First-principles data

Task: estimate the r²SCAN+U result for Na4CrV3O8 in C2/m, monoclinic.
Answer: electron effective mass 3.00 m_e

Q: What does r²SCAN give for Cu2BeGeS4 in I-42m?
A: The electron effective mass is 0.47 m_e.

Q: What does r²SCAN give for EuInF6 in Fm-3m?
A: The electron effective mass is 12.00 m_e.

Q: What does r²SCAN give for YBiHgO4 in C2/m, monoclinic?
A: The electron effective mass is 1.50 m_e.

Q: What does r²SCAN give for PbZrF6 in Cmme, orthorhombic?
A: The electron effective mass is 2.10 m_e.

Task: estimate the r²SCAN+rVV10 result for CsRb2BAs2 in C2/c, monoclinic.
Answer: electron effective mass 0.49 m_e

Q: What does r²SCAN+rVV10 give for Cs2CaCdCl6 in Fm-3m, cubic?
A: The electron effective mass is 0.46 m_e.

Q: What does r²SCAN give for LaAgZnAs2 in P3m1, trigonal?
A: The electron effective mass is 0.33 m_e.

Q: What does r²SCAN+rVV10 give for C10H10N8 in P21/c, monoclinic?
A: The electron effective mass is 1.20 m_e.

Task: estimate the r²SCAN+U result for wolframite-type MnMoO4.
Answer: electron effective mass 2.80 m_e

Task: estimate the r²SCAN+rVV10 result for Na2HgTe2 in Ibam, orthorhombic.
Answer: electron effective mass 0.34 m_e

Q: What does r²SCAN+rVV10 give for Hg(AsF6)Br in P1?
A: The electron effective mass is 0.44 m_e.